First-principles data

Formula & Space group & Method & Remark & Result \\
\hline
GeInSb3S7 & P3m1 & rVV10 & - & volume 24 Å³ per atom \\
trigonal ordered MoSe0.25Te1.75 & #156 & rev-vdW-DF2 & doubtful & effective mass of electrons 0.83 mₑ \\